DFT results

eta2-CuAl (r2SCAN-relaxed structure, b < c < a) was studied in HSE06 + Boltzmann transport with a constant mean free path (remark: the same calculation in r2SCAN missed its lab check), where its ordinary weak-field Hall coefficient at 295 K (negative if electron-like) (averaged over directions) equals 1.46 ×10⁻¹⁰ m³/C.
Within HSE06 + Boltzmann transport with a constant relaxation time, orthorhombic CaPdIn [Pnma] (r2SCAN-optimized geometry with lattice parameters b < a < c) (remark: the same calculation in r2SCAN missed its lab check on Hall coefficients for a constant mean free path; a component's sign depends on the scattering that is assumed; so anisotropic that a polycrystal's value can lie far from the mean) is found to have an ordinary weak-field Hall coefficient at 295 K (negative if electron-like) (field along a) of 5.00 ×10⁻¹⁰ m³/C, an ordinary weak-field Hall coefficient at 295 K (negative if electron-like) (field along b) of 1.47 ×10⁻¹⁰ m³/C, an ordinary weak-field Hall coefficient at 295 K (negative if electron-like) (field along c) of 1.59 ×10⁻¹⁰ m³/C and an ordinary weak-field Hall coefficient at 295 K (negative if electron-like) (averaged over directions) of 2.69 ×10⁻¹⁰ m³/C.
Within r²SCAN + spin-orbit coupling + Boltzmann transport with a constant relaxation time, orthorhombic YPd [Cmcm] (relaxed using the r2SCAN functional, a the shortest axis and b the longest) (remark: the same calculation in r2SCAN missed its lab check on Hall coefficients for a constant mean free path; the mean Hall coefficient's sign depends on the scattering that is assumed; so anisotropic that a polycrystal's value can lie far from the mean) is found to have an ordinary weak-field Hall coefficient at 295 K (negative if electron-like) (field along a) of -0.581 ×10⁻¹⁰ m³/C, an ordinary weak-field Hall coefficient at 295 K (negative if electron-like) (field along b) of 0.272 ×10⁻¹⁰ m³/C, an ordinary weak-field Hall coefficient at 295 K (negative if electron-like) (field along c) of -0.599 ×10⁻¹⁰ m³/C and an ordinary weak-field Hall coefficient at 295 K (negative if electron-like) (averaged over directions) of -0.303 ×10⁻¹⁰ m³/C.
hexagonal Mo5Ge3C [P6_3/mcm] (geometry optimized at the r²SCAN level) was studied in HSE06 + Boltzmann transport with a constant relaxation time (remark: the same calculation in r2SCAN missed its lab check on Hall coefficients for a constant mean free path; so anisotropic that a polycrystal's value can lie far from the mean), where its ordinary weak-field Hall coefficient at 295 K (negative if electron-like) (field along a) equals -0.374 ×10⁻¹⁰ m³/C, its ordinary weak-field Hall coefficient at 295 K (negative if electron-like) (field along c) equals -3.44 ×10⁻¹⁰ m³/C and its ordinary weak-field Hall coefficient at 295 K (negative if electron-like) (averaged over directions) equals -1.40 ×10⁻¹⁰ m³/C.
orthorhombic V3GeC [Cmcm] (relaxed using the r2SCAN functional, a the shortest axis and b the longest) was studied in r²SCAN + Boltzmann transport with a constant mean free path (remark: this method missed its lab check; so anisotropic that a polycrystal's value can lie far from the mean), where its ordinary weak-field Hall coefficient at 295 K (negative if electron-like) (field along a) equals -0.864 ×10⁻¹⁰ m³/C, its ordinary weak-field Hall coefficient at 295 K (negative if electron-like) (field along b) equals -0.048 ×10⁻¹⁰ m³/C, its ordinary weak-field Hall coefficient at 295 K (negative if electron-like) (field along c) equals -7.89 ×10⁻¹⁰ m³/C and its ordinary weak-field Hall coefficient at 295 K (negative if electron-like) (averaged over directions) equals -2.93 ×10⁻¹⁰ m³/C.
Within r²SCAN + spin-orbit coupling + Boltzmann transport with a constant mean free path, L10 TiIr (geometry optimized at the r²SCAN level) (remark: the same calculation in r2SCAN missed its lab check; the lattice has imaginary phonons at 295 K in one or more functionals; the mean Hall coefficient's sign depends on the scattering that is assumed) is found to have an ordinary weak-field Hall coefficient at 295 K (negative if electron-like) (field along a) of 0.096 ×10⁻¹⁰ m³/C, an ordinary weak-field Hall coefficient at 295 K (negative if electron-like) (field along c) of -1.07 ×10⁻¹⁰ m³/C and an ordinary weak-field Hall coefficient at 295 K (negative if electron-like) (averaged over directions) of -0.293 ×10⁻¹⁰ m³/C.
Within r²SCAN + spin-orbit coupling + Boltzmann transport with a constant mean free path, Zr3Cu4Si4 [Immm] (r2SCAN structure, axes a < b < c) (remark: the same calculation in r2SCAN missed its lab check) is found to have an ordinary weak-field Hall coefficient at 295 K (negative if electron-like) (field along a) of -1.47 ×10⁻¹⁰ m³/C, an ordinary weak-field Hall coefficient at 295 K (negative if electron-like) (field along b) of 3.35 ×10⁻¹⁰ m³/C, an ordinary weak-field Hall coefficient at 295 K (negative if electron-like) (field along c) of 6.15 ×10⁻¹⁰ m³/C and an ordinary weak-field Hall coefficient at 295 K (negative if electron-like) (averaged over directions) of 2.68 ×10⁻¹⁰ m³/C.
Within PBEsol + Boltzmann transport with a constant relaxation time, rhombohedral nickel(II) telluride [R-3m] (geometry optimized at the r²SCAN level) (remark: the same calculation in r2SCAN missed its lab check on Hall coefficients for a constant mean free path; without dispersion, so weakly bound layers or chains may lie too far apart) is found to have an ordinary weak-field Hall coefficient at 295 K (negative if electron-like) (field along a) of 1.32 ×10⁻¹⁰ m³/C, an ordinary weak-field Hall coefficient at 295 K (negative if electron-like) (field along c) of 2.95 ×10⁻¹⁰ m³/C and an ordinary weak-field Hall coefficient at 295 K (negative if electron-like) (averaged over directions) of 1.86 ×10⁻¹⁰ m³/C.